Q: What does DFT-PBEsol give for Ga3In3P2Sb4 (space group Cm, No. 8) ((001)-plane biaxial strain: +1.5%)?
A: The mean atomic volume is 29.0 Å³/atom.

Q: What does DFT-PBEsol give for Nb3Zr2W3 (space group Immm)?
A: The incompressibility is 181 GPa.

Task: estimate the DFT-r2SCAN result for Ga8Si3GeO4 (space group C2, No. 5).
Answer: unit-cell parameter a 7.126 Å, b lattice parameter 10.52 Å, c-axis length 7.128 Å, crystal density 4.840 g cm⁻³, average nearest-neighbor distance 2.148 Å and angle between the a and c axes of the conventional cell 90.11 °

Q: What does DFT-PBEsol give for Sr2BiPO6 (space group Cmc21)?
A: The mean atomic volume is 15.7 Å³/atom.

Q: What does r2SCAN+rVV10 give for Cs3Ag2I (space group P4/mmm, No. 123) (ε = +3% along [100], all other strain components zero)?
A: The calculated energy band gap is 0.49 eV.

Q: What does CHGNet 0.3.0 (machine-learned potential) give for PuCoC2 (space group Amm2, No. 38) ((001)-plane biaxial strain: +0.75%) (remark: without LO-TO splitting)?
A: The highest phonon wavenumber at q = 0 (without LO–TO splitting) is 1150 cm⁻¹.

Q: What does DFT-PBEsol give for Zr2Ta3NbN2 (space group P4mm, No. 99) ((001)-plane biaxial strain: -0.8%)?
A: The density of states N(E) averaged over approximately EF ± 0.2 eV is 0.627 states/eV per atom, the E(ε) − E(0) is 2.104 meV/atom and the mean biaxial stress (tension positive) is -2.749 GPa.

Task: estimate the DFT-HSE06 result for CaLa2PbO6 (space group R-3, No. 148).
Answer: unit-cell parameter a 6.042 Å, c-axis length 14.69 Å, crystal density 6.662 g cm⁻³ and average nearest-neighbor distance 2.218 Å

Task: estimate the EAM (force field) result for Ag2Cu4Al (space group Imm2, No. 44) (remark: doubtful: it relaxed to a cell whose proportions differ from the given one's by over 8%).
Answer: minimum optical phonon frequency ω_min at the Γ point (imaginary modes negative) 48.49 cm⁻¹

Task: estimate the GAM result for Ba2LaSbO6 (space group Fm-3m, No. 225) (at the lattice parameters of Ba2DySbO6) (remark: doubtful).
Answer: harmonic average of the effective mass of holes over crystal directions 1.739 m₀

Task: estimate the SevenNet-0 (machine-learned potential) result for Ba2Sr2Se3Te (space group Pmmm, No. 47) ((001)-plane biaxial strain: +2%).
Answer: E(ε) − E(0) 5.911 meV/atom and mean biaxial stress (tension positive) 1.274 GPa

Q: What does DFT (LDA) give for HfZr2NbTe8 (space group P2/m, No. 10) (remark: doubtful: it includes the strain energy of another functional's geometry)?
A: The enthalpy of formation is -0.74 eV atom⁻¹.

Q: What does DFT-r2SCAN give for Ag2CuSiSe4 (space group I-42m, No. 121)?
A: The enthalpy of formation is -0.28 eV atom⁻¹.

Q: What does DFT-r2SCAN give for TiPdGe (space group Pnma, No. 62) ((100)-plane biaxial strain: -1%)?
A: The longest center-to-vertex distance in the Ge coordination polyhedron is 2.790 Å and the relative change in the (100) interplanar spacing is 1.019 %.

Task: estimate the DFT-PBEsol result for Mn2FePtNi8 (space group Cm) (+1.6% biaxial strain in the (100) plane).
Answer: unit-cell parameter a 8.616 Å, b lattice parameter 5.111 Å, c-axis length 6.245 Å, crystal density 10.03 g cm⁻³, average nearest-neighbor distance 2.481 Å and shortest Pt–X distance (X in the first shell) 2.499 Å

Task: estimate the BEEF-vdW result for C2H2N6O4 (space group P21/c, No. 14) (under 6 GPa).
Answer: calculated energy band gap 2.87 eV

Q: What does DFT-r2SCAN give for CrPtPd6 (space group P4/mmm, No. 123) (remark: without LO-TO splitting)?
A: The highest phonon wavenumber at q = 0 (without LO–TO splitting) is 214 cm⁻¹.

Q: What does WC give for Ga6PAs5 (space group R3, No. 146)?
A: The electron effective mass is 0.04 m₀.

Q: What does DFT-PBEsol give for Mg2CuAlS4 (space group I-42m, No. 121)?
A: The harmonic average of the effective mass of holes over crystal directions is 1.133 m₀, the shear modulus (VRH average) is 23.65 GPa, the VRH Young's modulus is 63.90 GPa, the elastic stiffness coefficient c11 is 88.51 GPa and the elastic stiffness coefficient c12 is 62.10 GPa.

Task: estimate the rev-vdW-DF2 result for Pb5Se6 (space group R-3m, No. 166).
Answer: enthalpy of formation -0.43 eV atom⁻¹

Q: What does rev-vdW-DF2 give for Au2GeSe3 (space group Cmc21, No. 36)?
A: The calculated energy band gap is 0.65 eV.

Task: estimate the DFT-PBEsol result for ScVSb (space group I4/mmm, No. 139).
Answer: enthalpy of formation -0.55 eV atom⁻¹

Q: What does DFT-HSE06 give for iron(III) oxybromide (space group P2/c, No. 13)?
A: The calculated energy band gap is 2.60 eV.

Q: What does DFT-HSE06 give for KCu2PO4 (space group I-42m, No. 121)?
A: The calculated minimum direct energy gap is 2.780 eV.